Simulation summary

We ran hybrid DFT (HSE06) on a substitutional B impurity at the C site in 3C-silicon carbide (remark: further charges may be stable) and found that its transition level above valence band (+1/0) is 0.22 eV, its transition level below conduction band (+1/0) is 2.01 eV, its transition level above valence band (0/-1) is 0.72 eV and its transition level below conduction band (0/-1) is 1.51 eV. When SiC (3C, F-43m) is measured, the defect level above the valence band is 0.3 eV (for B, acceptor, shallow boron level) and the defect level above the valence band is 0.735 eV (for B, deep acceptor, C site, photoluminescence).